HSE06 hybrid DFT run on CsKTeSe (P3m1) finished: CBM effective mass = 0.36 m₀
r²SCAN+rVV10 run on InScN2 (P-3m1), on the lattice of GaScN2 finished: average distance from each atom to its closest neighbor = 2.072 angstrom, average In-site bond length (5 nearest neighbors) = 2.137 angstrom
r2SCAN meta-GGA run on CdHg4Se3STe (C222_1), +2% biaxial strain in the (010) plane finished: energy relative to the unstrained structure = 2.688 meV per atom, avg. in-plane stress (+ = tension) = 0.685 GPa
vdW-DF2 run on SiHBr3 (P6_3) finished: mean atomic volume = 31.5 A^3/atom
GW (G0W0@PBE) run on aluminum antimonide (F-43m) finished: calculated direct gap E_g,dir = 2.244 eV [experiment: smallest direct gap 2.22 eV (300 K, optical)]
DFT-LDA run on CoPt2Pd (P4/mmm), spins up-up-down-down finished: maximum local spin moment = 1.692 Bohr magnetons
HSE06+BSE run on C2H9N4O4As (Cc) finished: binding energy of the lowest Q = 0 exciton = 2.617 eV, energy of the lowest optically active exciton = 4.723 eV, n(589 nm) with excitonic effects = 1.750
HSEsol run on HgTaNi2 (P4/mmm) (remark: without LO-TO splitting) finished: maximum zone-center phonon frequency (no LO-TO splitting) = 235 1/cm
r2SCAN meta-GGA run on HfIrAg (Cmcm), on the lattice of HfIrCu finished: average distance from each atom to its closest neighbor = 2.601 angstrom, average Ag-site bond length (12 nearest neighbors) = 2.832 angstrom
r2SCAN meta-GGA run on C14 TaCo2 (P6_3/mmc), +1.5% uniaxial strain along [11-20] finished: density of electronic states g(E) within roughly 0.4 eV on either side of the Fermi level = 1.349 states/eV per atom, energy relative to the unstrained structure = 3.047 meV per atom, longitudinal stress in uniaxial tension (+) or compression (−) = 5.228 GPa
DFT-LDA run on Ag2ZnSnS2Te2 (P1) finished: density of electronic states g(E) within roughly 0.4 eV on either side of the Fermi level = 0.347 states/eV per atom
r²SCAN0 run on Al4NP2As (Pmm2) finished: mean atomic volume = 17.7 A^3/atom